[r2SCAN with HSE06 band edges] wurtzite gallium mononitride, Fe substitutional on Ga (FeGa), at the chemical-potential limit giving the lowest formation energy, Δμ(Fe) = -0.09 eV, Δμ(Ga) = -0.27 eV (elemental references) (remark: the defect may not keep this charge in a larger cell; not checked against measurements): defect formation energy at the valence band maximum (q = +3) = 1.03 eV
[r2SCAN with HSE06 band edges] wurtzite BeO [P63mc], Ge on Be's site, in the growth that favours it most, with chemical potentials relative to the elements of 0 eV for Ge and -3.18 eV for Be (remark: not checked against measurements): defect formation energy at the valence band maximum (q = +1) = 0.31 eV, defect formation energy at the valence band maximum (q = 0) = 5.34 eV, defect formation energy at the valence band maximum (q = -1) = 12.81 eV, defect formation energy at the valence band maximum (q = -2) = 20.67 eV
[r2SCAN with HSE06 band edges] beta-Ga2O3 [C2/m], Zn on Ga's site, on the 4i site with 4 O neighbours at a mean 1.85 Å, in the growth that favours it most, with chemical potentials relative to the elements of -2.56 eV for Zn and -3.57 eV for Ga (remark: not checked against measurements): defect formation energy at the valence band maximum (q = -1) = 3.56 eV, defect formation energy E^f for a mid-gap Fermi level = 1.46 eV
[r2SCAN+rVV10 with HSE06 band edges] 2H-tungsten(IV) selenide, Ni in an interstitial position (Ni_i), growth conditions chosen to minimise the dopant's formation energy, Ni chemical potential 0 eV referenced to the element (remark: a lower state may be missing; the defect may not keep this charge in a larger cell; not checked against measurements): defect formation energy at the valence band maximum (q = +2) = 1.44 eV
[r2SCAN with HSE06 band edges] zinc blende Ge0.5Si0.5, Ba substitutional on Si (BaSi), at the chemical-potential limit giving the lowest formation energy, Δμ(Ba) = -1.87 eV, Δμ(Si) = 0 eV (elemental references) (remark: not converged with the cell's size; not checked against measurements): defect formation energy at the valence band maximum (q = 0) = 4.63 eV, defect formation energy at the valence band maximum (q = -1) = 5.38 eV, defect formation energy at the valence band maximum (q = -2) = 6.39 eV, defect formation energy E^f for a mid-gap Fermi level = 4.63 eV
[r2SCAN with HSE06 band edges] sinoite (disilicon dinitride oxide), Co in an interstitial position (Co_i), growth conditions chosen to minimise the dopant's formation energy, Co chemical potential 0 eV referenced to the element (remark: a lower state may be missing; an unsure finite-size correction; not checked against measurements): defect formation energy at the valence band maximum (q = +2) = -1.93 eV, defect formation energy at the valence band maximum (q = -3) = 20.39 eV, defect formation energy at the valence band maximum (q = -4) = 27.47 eV
[r2SCAN+rVV10 with HSE06 band edges + a hydrogenic model with r2SCAN's band mass] rhombohedral diantimony tritelluride [R-3m], Hf substitutional on Sb (HfSb), at the chemical-potential limit giving the lowest formation energy, Δμ(Hf) = -2.5 eV, Δμ(Sb) = 0 eV (elemental references) (remark: an unsure finite-size correction; not checked against measurements): defect formation energy at the valence band maximum (q = 0) = 0.74 eV
[r2SCAN with HSE06 band edges] monoclinic zirconium(IV) oxide, Al substitutional on Zr (AlZr), at the chemical-potential limit giving the lowest formation energy, Δμ(Al) = -6.62 eV, Δμ(Zr) = -9.04 eV (elemental references) (remark: not checked against measurements): defect formation energy at the valence band maximum (q = +1) = 1.60 eV, defect formation energy at the valence band maximum (q = 0) = 2.91 eV, defect formation energy at the valence band maximum (q = -1) = 3.88 eV, defect formation energy E^f for a mid-gap Fermi level = 1.27 eV
[r2SCAN+rVV10 with HSE06 band edges] 3R-moly disulfide [R3m], Mg substitutional on Mo (MgMo), at the chemical-potential limit giving the lowest formation energy, Δμ(Mg) = -3.38 eV, Δμ(Mo) = -2.94 eV (elemental references) (remark: not checked against measurements): defect formation energy at the valence band maximum (q = +2) = 4.74 eV, defect formation energy at the valence band maximum (q = 0) = 3.97 eV
[r2SCAN with HSE06 band edges] alpha-tellurium(IV) oxide, Nb substitutional on Te (NbTe), at the chemical-potential limit giving the lowest formation energy, Δμ(Nb) = -6.27 eV, Δμ(Te) = 0 eV (elemental references) (remark: not checked against measurements): defect formation energy at the valence band maximum (q = +1) = -0.83 eV, defect formation energy at the valence band maximum (q = 0) = 1.96 eV, defect formation energy at the valence band maximum (q = -1) = 4.45 eV, defect formation energy E^f for a mid-gap Fermi level = 1.25 eV
[r2SCAN with HSE06 band edges] tritantalum pentanitride [Cmcm], F in an interstitial position (F_i), with Δμ_F = -3.83 eV relative to the elemental phase (remark: a lower state may be missing; the guest may have taken a host atom's site; not checked against measurements): defect formation energy at the valence band maximum (q = +3) = -1.00 eV, defect formation energy at the valence band maximum (q = +1) = 0.63 eV, defect formation energy E^f for a mid-gap Fermi level = 1.76 eV
[r2SCAN with HSE06 band edges] 3C-SiC [F-43m], H on C's site, in the growth that favours it most, with chemical potentials relative to the elements of -0.71 eV for H and -0.59 eV for C (remark: not checked against measurements): defect formation energy at the valence band maximum (q = +2) = 2.00 eV, defect formation energy at the valence band maximum (q = +1) = 2.94 eV, defect formation energy at the valence band maximum (q = 0) = 5.03 eV, defect formation energy at the valence band maximum (q = -1) = 7.77 eV, defect formation energy E^f for a mid-gap Fermi level = 4.05 eV